Calculations on V (P63/mmc, No. 194) with DFT-r2SCAN yield an imaginary part of the dielectric constant due to interband transitions at 3 eV of 28 and an imaginary part of the dielectric constant due to interband transitions at 5 eV of 8.7.
Calculations on Ni3RhPt2 (P4/mmm, No. 123) with DFT-r2SCAN yield a formation energy of -0.07 eV per atom.
Calculations on AsS (Pbcn, No. 60) with r²SCAN+rVV10 yield an effective electron mass in the b direction of 0.15 m₀, a m_e* along c of 1.3 m₀ and an electron effective mass along the a axis of 1.3 m₀.
With DFT-r2SCAN, we obtain for Mg4NiGa (I4/mcm, No. 140) an orbital-resolved DOS at E_F for Ni 3d (eV⁻¹ per Ni atom) of 0.46, an orbital-resolved DOS at E_F for Ga 4s (eV⁻¹ per Ga atom) of 0.083 and an orbital-resolved DOS at E_F for Ga 4p (eV⁻¹ per Ga atom) of 0.49.
With r²SCAN+rVV10, we obtain for Sr4PtAsO (I4mm, No. 107) a CIELAB lightness L* of 61, a redness (a*) of 9, a CIE 1976 b* coordinate of -9 and a metric chroma C*_ab of 13.
Calculations on MgFeRhPt (F-43m, No. 216) with DFT-r2SCAN yield a CIELAB lightness L* of 79, a redness (a*) of 3, a CIE 1976 b* coordinate of -2 and a metric chroma C*_ab of 3.
Calculations on Na2RaFeV2O8 (C2/m, No. 12) with r²SCAN+U yield a computed minimum direct energy gap of 1.74 eV and a computed band gap with SOC of 1.66 eV.
Calculations on epidote (Ca2FeAl2Si3O12(OH)) with r²SCAN+U yield a bandgap pressure coefficient α_P of -11.1 meV/GPa, a computed ∂E_g/∂(ln V) of 1.33 eV, a computed dE_g^dir/d ln V of 1.30 eV, a logarithmic derivative of the magnetic moment with respect to volume of 0.02 and a modulus of hydrostatic compression of 119 GPa.